DFT results

Q: What does r2SCAN give for orthorhombic MgPd3O6 [No. 65]?
A: The highest infrared-active longitudinal optical mode frequency is 731 cm^-1.

Q: What does r2SCAN give for Zn2Al2S5 [P21]?
A: The highest infrared-active longitudinal optical mode frequency is 511 cm^-1.